1. manganese orthogermanate (Mn2GeO4) in #227, temperature: 300: Boltzmann equation in r²SCAN+U average frequency-normalised phonon broadening at 300 K from r2SCAN+U Boltzmann transport calculations 2.12 %, κC/(κP + κC) at T = 300 K (r2SCAN+U phonon BTE) 4.48 %
2. Ca4Cu2O7 in #14: Boltzmann equation in r²SCAN+U average frequency-normalised phonon broadening at 300 K from r2SCAN+U Boltzmann transport calculations 12.92 %
3. NiGeTeO6 in #149, temperature: 300: Boltzmann equation in r²SCAN+U average frequency-normalised phonon broadening at 300 K from r2SCAN+U Boltzmann transport calculations 1.07 %, κC/(κP + κC) at T = 300 K (r2SCAN+U phonon BTE) 1.47 %
4. Ba2CuGe2O7 in P-421m: Boltzmann equation in r²SCAN+U average frequency-normalised phonon broadening at 300 K from r2SCAN+U Boltzmann transport calculations 9.41 %
5. Cs3CoBr5 in #140: Boltzmann equation in r²SCAN+U average frequency-normalised phonon broadening at 300 K from r2SCAN+U Boltzmann transport calculations 12.94 %
6. MnVO4 in Pnma, temperature: 300: Boltzmann equation in r²SCAN+U average frequency-normalised phonon broadening at 300 K from r2SCAN+U Boltzmann transport calculations 2.21 %, κC/(κP + κC) at T = 300 K (r2SCAN+U phonon BTE) 8.95 %
7. Na4Cu3FeO8 in #166: Boltzmann equation in r²SCAN+U average frequency-normalised phonon broadening at 300 K from r2SCAN+U Boltzmann transport calculations 1.13 %
8. LaMoO3 in Pnma, temperature: 300, grain: 50: Boltzmann equation in r²SCAN+U average frequency-normalised phonon broadening at 300 K from r2SCAN+U Boltzmann transport calculations 2.19 %, κC/(κP + κC) at T = 300 K (r2SCAN+U phonon BTE) 7.13 %
9. Ni2FeSbO6 in #146, temperature: 300: Boltzmann equation in r²SCAN+U average frequency-normalised phonon broadening at 300 K from r2SCAN+U Boltzmann transport calculations 1.40 %, κC/(κP + κC) at T = 300 K (r2SCAN+U phonon BTE) 2.00 %
10. MgNi4O8 in #166, temperature: 300: Boltzmann equation in r²SCAN+U average frequency-normalised phonon broadening at 300 K from r2SCAN+U Boltzmann transport calculations 0.57 %, κC/(κP + κC) at T = 300 K (r2SCAN+U phonon BTE) 0.91 %
11. MgCoO2 in #123, temperature: 300: Boltzmann equation in r²SCAN+U average frequency-normalised phonon broadening at 300 K from r2SCAN+U Boltzmann transport calculations 1.32 %, κC/(κP + κC) at T = 300 K (r2SCAN+U phonon BTE) 1.11 %
12. LiVF3 in #161, temperature: 300: Boltzmann equation in r²SCAN+U average frequency-normalised phonon broadening at 300 K from r2SCAN+U Boltzmann transport calculations 3.98 %, κC/(κP + κC) at T = 300 K (r2SCAN+U phonon BTE) 17.44 %
13. double perovskite Ba2NiMoO6 in #225, temperature: 300: Boltzmann equation in r²SCAN+U average frequency-normalised phonon broadening at 300 K from r2SCAN+U Boltzmann transport calculations 1.49 %, κC/(κP + κC) at T = 300 K (r2SCAN+U phonon BTE) 4.71 %
14. K6Co2O7 in P21/c: Boltzmann equation in r²SCAN+U average frequency-normalised phonon broadening at 300 K from r2SCAN+U Boltzmann transport calculations 9.45 %
15. MnZrO3 in #161, temperature: 300, grain: 20: Boltzmann equation in r²SCAN+U average frequency-normalised phonon broadening at 300 K from r2SCAN+U Boltzmann transport calculations 2.60 %, κC/(κP + κC) at T = 300 K (r2SCAN+U phonon BTE) 6.00 %
16. Cu2NiTeO6 in #73, temperature: 300: Boltzmann equation in r²SCAN+U average frequency-normalised phonon broadening at 300 K from r2SCAN+U Boltzmann transport calculations 6.76 %, κC/(κP + κC) at T = 300 K (r2SCAN+U phonon BTE) 43.43 %
17. SrMgMn(PO4)2 in #2: Boltzmann equation in r²SCAN+U average frequency-normalised phonon broadening at 300 K from r2SCAN+U Boltzmann transport calculations 9.70 %
18. ilmenite-type NiMnO3 in R-3, temperature: 300: Boltzmann equation in r²SCAN+U average frequency-normalised phonon broadening at 300 K from r2SCAN+U Boltzmann transport calculations 0.79 %, κC/(κP + κC) at T = 300 K (r2SCAN+U phonon BTE) 0.97 %
19. NiFe2O4 in P4122, temperature: 300: Boltzmann equation in r²SCAN+U average frequency-normalised phonon broadening at 300 K from r2SCAN+U Boltzmann transport calculations 1.20 %, κC/(κP + κC) at T = 300 K (r2SCAN+U phonon BTE) 2.56 %
20. Mg6HgMnO8 in #123: Boltzmann equation in r²SCAN+U average frequency-normalised phonon broadening at 300 K from r2SCAN+U Boltzmann transport calculations 5.40 %
21. Ca5MnO6 in C2/m: Boltzmann equation in r²SCAN+U average frequency-normalised phonon broadening at 300 K from r2SCAN+U Boltzmann transport calculations 3.98 %
22. Al2VO5 in Cmcm: Boltzmann equation in r²SCAN+U average frequency-normalised phonon broadening at 300 K from r2SCAN+U Boltzmann transport calculations 8.81 %
23. Cu11Mn13O32 in #155, temperature: 300: Boltzmann equation in r²SCAN+U average frequency-normalised phonon broadening at 300 K from r2SCAN+U Boltzmann transport calculations 9.72 %
24. Ca4Ag2O7 in #14: Boltzmann equation in r²SCAN+U average frequency-normalised phonon broadening at 300 K from r2SCAN+U Boltzmann transport calculations 21.61 %